DFT results

## Ru2Ti3 in I4/mmm, on the lattice of Ru2Al3
GGA-PBE results
density of states within about 0.2 eV of the Fermi energy: 0.487 states/eV per atom

## TiSi<sub>2</sub>C<sub>3</sub> in P3m1, #156, -0.75% biaxial strain in the (0001) plane
GGA-PBEsol results
remark: without LO-TO splitting
highest phonon wavenumber at q = 0 (without LO–TO splitting): 823 cm^-1